First-principles data

An O atom (bonded to 2 Ga and 1 Zn at 1.83 to 1.98 Å) (the higher in coupling of 2 such) in amorphous gallium zinc oxide with an atomic Ga:Zn ratio of 1:1 (defect-free, quenched sample 1) was studied in LAK on r2SCAN geometries (remark: such values missed their lab check; a learned potential made the glass), where its quadrupole coupling C_Q of ¹⁷O equals 5.34 MHz.

P_In in cubic In2O3 (charge +2, C2 symmetry) was studied in HSE06 at r2SCAN's lattice, where its mean distance from P to 4 O neighbours (for the defect's P) equals 1.568 Å.

Within GGA-PBEsol, wurtzite AlN with 16.7% Zn and 16.7% Zr on the cation sublattice ((0001) film at +2% biaxial strain, one quasi-random Al32Zn8Zr8N48 cell, single domain) (remark: not checked against measurements) is found to have an elastic constant C11 of 278 GPa, an elastic constant C12 of 124 GPa, an elastic constant C13 of 117 GPa, an elastic constant C33 of 201 GPa and an elastic constant C44 of 95 GPa.

Within r2SCAN with half a core hole, an O atom (neighbours Ga at 1.82 Å (which has 4 O), In at 2.08 Å (5 O), In at 2.18 Å (6 O)) in amorphous In-Ga-Zn oxide (In:Ga:Zn = 5:1:3) (defect-free, quenched sample 3, 1 eV broadening, energy scale calibrated to ZnO's measured peak) (remark: such values missed their lab check; a learned potential made the glass) is found to have a peak energy of the O K-edge absorption (5th of 5 peaks) of 544.0 eV.

gaseous BiOF (name: fluorooxobismuth) was studied in binary-encounter-Bethe (BEB) theory on Hartree-Fock orbitals with an ωB97M-V threshold (remark: not checked against measurements), where its peak total electron-impact ionization cross section equals 6.42 Å² and its electron energy at the peak of the ionization cross section equals 85 eV.

Within r2SCAN+rVV10, the ligand transfer F* + Si(CH3)4 → CH3* + SiF(CH3)3, which hands CH3 to a top Al atom (originally bonded to 3 O and 3 F) on fluorinated α-Al2O3(0001), with 15.3 F per nm² (1.37 nm² cell) is found to have a Bader charge of the reacting Al atom at the transition state of 2.58 e, a Bader charge of the reacting F atom at the transition state of -0.89 e, a Bader charge of the reacting Si atom at the transition state of 2.83 e and a Bader charge of the reacting C atom at the transition state of -0.80 e.

an isolated pair of neutral Si and Au atoms (lowest electronic state found, relative to the separate atoms) was studied in scalar-relativistic ωB97M-V (remark: not checked against measurements), where its interaction energy (0.6 Å apart) equals 884.6 eV, its interaction energy (0.7 Å apart) equals 526.1 eV, its interaction energy (0.8 Å apart) equals 325.9 eV, its interaction energy (0.9 Å apart) equals 203.7 eV, its interaction energy (1 Å apart) equals 126.4 eV and its interaction energy (1.1 Å apart) equals 78.81 eV.

F-43m 3C-SiC with Bi impurities filling 6.25% of the C sites (N_Bi = 3.0×10²¹ cm⁻³) (periodic array of neutral dopants, at the undoped r2SCAN lattice, no spin-orbit coupling) was studied in HSE06 on r2SCAN geometries (remark: not checked against measurements; its carriers are neither clearly free nor bound; the valence band edge is ill-defined), where its calculated mean energy of the second-lowest impurity band in the gap (above the valence band edge) equals 0.56 eV, its calculated bottom of the second-lowest impurity band in the gap (above the valence band edge) equals 0.26 eV, its calculated top of the second-lowest impurity band in the gap (above the valence band edge) equals 0.90 eV, its filling of the second-lowest impurity band in the gap equals 100 %, its share on Bi of the second-lowest impurity band in the gap equals 29 % and its share on Bi's neighbors of the second-lowest impurity band in the gap equals 15 %.